DFT results

At the r²SCAN+rVV10 level, an Al3AsSb2(100) slab in I-4m2, #119 (d_slab = 10.6 Å) shows a surface energy per unit area of 0.80 J m⁻². At the r²SCAN level, a monoclinic HfO2(110) slab (d_slab = 3.6 Å) shows a surface energy per unit area of 1.31 J m⁻². According to r²SCAN, a Cd2Mn3O8(110) slab in C2/m, #12 (d_slab = 10.0 Å) (remark: not the ground state) has a surface energy per unit area of 1.22 J m⁻². According to DFT-LDA, an Al5As2P3(100) slab in C2, #5 (d_slab = 4.4 Å) (remark: doubtful: it includes the strain energy of another functional's geometry) has a surface energy per unit area of 1.31 J m⁻². According to PET-OMAD-S (machine-learned potential), the (100) surface of BeCd3S4 in I-42m (11.2 Å film) has a surface energy per unit area of 1.08 J m⁻². According to PET-OMat-S (machine-learned potential), a CoNi2Pd(100) slab in I-4m2, #119 (d_slab = 5.4 Å) has a surface energy per unit area of 2.14 J m⁻². According to AM05, a Hg3Se2Te2Zn(11-20) slab in R3m, #160 (d_slab = 8.8 Å) (remark: doubtful: it includes the strain energy of another functional's geometry) has a surface energy per unit area of 0.14 J m⁻². At the HISS level, a NbO4V(001) slab in I4_1/a, #88 (d_slab = 12.6 Å) (remark: doubtful: it includes the strain energy of another functional's geometry) shows a surface energy per unit area of 0.43 J m⁻².